Calculated properties

Crystal & Symmetry & Case & Method & Remark & Result \\
\hline
tetragonal Bi$_3$In$_5$ & I4/mcm & (310)-oriented surface & DFT (LDA) & - & work function φ 4.3 eV \\
Hf2Ag2Au & Cmcm & - & DFT (r2SCAN) & - & G-modulus 45 GPa; E-modulus 121 GPa \\
monoclinic Ga$_4$SrO$_7$ & C2/c & - & DFT (r2SCAN) & - & magnetic moment per atom 0.0 μB per atom \\
GaSb3Se6 & P21/m & - & r2SCAN+rVV10 & - & G-modulus 15 GPa; E-modulus 38 GPa \\
tetragonal Al$_4$ZnNi & I4$_1$/amd & - & DFT (r2SCAN) & - & atomic volume 16 Å3/atom \\
rhombohedral Fe$_3$Ta$_2$Ge & R$\bar{3}$m & - & DFT (r2SCAN) & - & K$_0$ 196 GPa \\
hexagonal In$_3$Zr$_5$C & P6$_3$/mcm & (10$\bar{1}$0)-oriented surface & DFT (r2SCAN) & - & work function φ 4.5 eV \\
triclinic ScGeTe$_4$ & P$\bar{1}$ & - & HSE06+D3 & - & atomic volume 29 Å3/atom \\
Ag2Al2Te3S & C2 & - & hybrid DFT (HSE06) & - & theoretical energy band gap 2.2 eV \\
tetragonal scandium tellurate (Sc$_2$TeO$_6$) & P4$_2$/mnm & temperature: 300, grain: 20 & Boltzmann equation in r2SCAN & - & average lattice thermal conductivity at room temperature from the Boltzmann transport equation with r2SCAN 18.36 W/m·K; smallest eigenvalue of the κ$_L$ tensor at room temperature (r2SCAN-BTE) 18.14 W/m·K; anisotropy factor κ$_{lat}$(max)/κ$_{lat}$(min) at room temperature from the BTE with the r2SCAN meta-GGA 1.04; mean relative phonon linewidth at room temperature (BTE, r2SCAN) 1.17 %; ratio of coherence conductivity κ$_c$ to total lattice thermal conductivity κ$_L$ at room temperature (BTE with the r2SCAN functional) 2.32 %; average lattice thermal conductivity at room temperature for a grain size of 20 nm (r2SCAN) 5.91 W/m·K \\
orthorhombic Dy$_2$Se$_2$S & Pnma & - & hybrid DFT (HSE06) & 4f levels left out & theoretical smallest direct gap 1.18 eV; theoretical E$_g$ (with SOC) 1.07 eV \\
monoclinic Ti$_3$LiO$_6$ & C2/c & (421)-oriented surface & DFT (r2SCAN) & - & work function φ 3.1 eV \\
SrPt6As2 & Pa-3 & - & DFT-PBEsol & - & G-modulus 44 GPa; E-modulus 121 GPa \\
monoclinic Cs$_4$P$_2$Se$_9$ & C2/c & - & DFT (r2SCAN) & - & formation energy per atom -0.8 eV atom⁻¹ \\
chalcopyrite silver gallium sulfide & I$\bar{4}$2d & - & AMSET without the carriers' screening of phonons (r2SCAN's bands fitted to HSE06's, with spin-orbit coupling) & - & fraction of hole scattering due to polar phonons in the pure crystal at 600 K 88 %; thermoelectric power factor (PF) anisotropy ratio, best/worst axis, with hole doping optimized for the best axis (AMSET, T = 600 K) 1.6; (S²σ)_max for hole doping along the highest-PF axis (AMSET, T = 600 K) 11.7 μW/(cm K²); electrical conductivity σ computed with AMSET for 10¹⁹ cm⁻³ hole doping at 600 K 9 S/cm; AMSET carrier mobility at a p-type doping level of 10¹⁹ cm⁻³ and T = 600 K 5 cm² V⁻¹ s⁻¹ \\
monoclinic Ba$_3$Ge$_2$Sb$_4$ & P2$_1$/c & - & r2SCAN+rVV10 & - & atomic volume 36 Å3/atom \\
triclinic V$_2$Ti$_2$O$_7$ & P$\bar{1}$ & - & DFT (r2SCAN) & - & K$_0$ 201 GPa \\
A15 SnMo$_3$ & Pm$\bar{3}$n & - & DFT (r2SCAN) & - & magnetic moment per atom 0.0 μB per atom \\
trigonal MgSb$_4$Te$_7$ & P$\bar{3}$m1 & - & r2SCAN+rVV10 & - & atomic volume 32 Å3/atom \\
monoclinic Ga$_2$Y$_4$O$_9$ & P2$_1$/c & (011)-oriented surface & DFT (r2SCAN) & - & surface formation energy 1.3 J/m² \\
orthorhombic CrFeCa$_2$O$_5$ & Pnma & - & r2SCAN+U & - & formation energy per atom -2.6 eV atom⁻¹ \\
LaIr2O6 & P-31m & (0001) surface & DFT (r2SCAN) & - & work function φ 4.9 eV \\
tetragonal zirconium trialuminide & - & - & linear response in r2SCAN & - & r2SCAN e-ph coupling parameter λ (incl. SOC correction, if any) 0.18 \\
ottemannite tin sesquisulfide & - & - & PBEsol, with HSE06's band energies & - & acoustic-phonon contribution to the hole resistivity, to the nearest 5% 5 %; τ$_m$ (holes) 12 fs; hole mobility μ$_h$ along the most favorable axis, calculated with full matrix elements 36 cm² V⁻¹ s⁻¹; abs(S) at n$_h$ = 10¹⁸ cm⁻³ (same model) 490 uV/K; m*$_{DOS}$,h (HSE06 bands) 1.50 m0; μ(m*$_{DOS}$/m$_0$)^(3/2) for holes 42 cm² V⁻¹ s⁻¹ \\